Calculated properties

r2SCAN+rVV10 predicts that Y2AgSb4 (P-4m2) has a wavelength (dip in reflectance) of 540 nm and a reflectance (dip in reflectance) of 41 %.